First-principles data

r²SCAN run on diamond cubic Si [Fd-3m], Ge on Si's site next to interstitial H, charge -1, C3v symmetry, local vibrational mode: the highest of 2, mainly a stretch of Si-H (remark: rough, as the stretch pulls hard on its neighbours) finished: Δω_harm (H→D at the defect) = -370.2 1/cm, harmonic H/D frequency ratio with the defect's H replaced by D = 1.398
r²SCAN run on sapphire (Al2O3), defect pair of F at the O position and N at the O position, charge 0, C1 symmetry, local vibrational mode: the only one (remark: its lab check passed, but had no case like this) finished: change in harmonic vibrational frequency on ¹⁵N labelling of the ¹⁴N atom of the defect = -22.4 1/cm
r²SCAN run on 4H-SiC [P63mc], Sc on Si's site next to interstitial C, 4H polytype, charge -1, Cs symmetry, local vibrational mode: the 3rd highest of 3, mostly of atoms other than the defect's C, in a phonon gap (remark: its lab check passed, but had no case like this) finished: ¹²C→¹³C isotope shift of the harmonic frequency for the defect's C atom = -1.0 1/cm
r²SCAN run on m-HfO2, defect pair of Si at the Hf position and an O monovacancy, charge +2, at a 3-fold site of O and a 4-fold site of O, C1 symmetry, local vibrational mode: the highest of 2 (remark: its lab check passed, but had no case like this; may lie within the host's longitudinal optical band) finished: change in harmonic wavenumber when the defect's silicon-28 atom is replaced by silicon-30 = -4.8 1/cm
r²SCAN run on α-quartz SiO2 [P3221], defect pair of a Si monovacancy and H in an interstitial position, charge +1, C1 symmetry, local vibrational mode: the highest of 3 found about its light atoms, mainly a stretch of O-H (remark: further local modes may be missing; may depend on the cell's size and k-points) finished: Δω_harm (H→D at the defect) = -1034.1 1/cm, harmonic H/D frequency ratio with the defect's H replaced by D = 1.373, harmonic wavenumber shift Δν for ¹⁸O-for-¹⁶O substitution at one oxygen atom 0.96 Å from the defect's hydrogen = -12.5 1/cm
r²SCAN run on beta-Si3N4, defect pair of C at the N position and H in an interstitial position, charge 0, Cs symmetry, local vibrational mode: the highest of 2, mainly a stretch of C-H finished: Δω_harm (H→D at the defect) = -784.2 1/cm, harmonic H/D frequency ratio with the defect's H replaced by D = 1.366, ¹²C→¹³C isotope shift of the harmonic frequency for the defect's C atom = -7.9 1/cm
r²SCAN run on monoclinic ZnGaInO4 [P2/m], defect pair of an In monovacancy and H in an interstitial position, Ga and Zn ordered in rows, charge -2, Cs symmetry, local vibrational mode: the 2nd highest of 3, a bend or wag of H across its bond to O finished: harmonic wavenumber shift Δν for ¹⁸O-for-¹⁶O substitution at one oxygen atom 0.98 Å from the defect's hydrogen = -4.0 1/cm
r²SCAN run on GaN, defect pair of Mn at the Ga position and H in an interstitial position, charge +1, Cs symmetry, local vibrational mode: the 4th highest of 4, mostly of atoms other than the defect's H, in a phonon gap (remark: its lab check passed, but had no case like this) finished: Δω_harm (H→D at the defect) = -25.1 1/cm, harmonic H/D frequency ratio with the defect's H replaced by D = 1.055, Δω_harm (¹⁴N → ¹⁵N at an N site 1.02 Å from the defect H) = -10.4 1/cm